With AM05, we obtain for Fe₂PtPd (Pmmm, #47) a total magnetic moment per atom of 1.63 Bohr magnetons per atom. With GGA-PBEsol, we obtain for Ru₆CoCu (Pm3̄, #200) (using the Ru₆CoAg cell parameters) (remark: doubtful) a total magnetic moment per atom of 0.17 Bohr magnetons per atom.